Computed values

Task: estimate the MACE-MPA-0 (machine-learned potential) result for Ga2AlP2Bi (space group Imm2).
Answer: softest optical mode frequency at q = 0 (negative if unstable) 68.85 cm-1

Task: estimate the rigid-ion Morse (force field) result for LiNbO3-type zinc metatitanate ([1-100] axis strained uniaxially by +0.8%).
Answer: elastic strain energy 0.565 meV per atom and axial stress under uniaxial loading (tensile positive) 2.231 GPa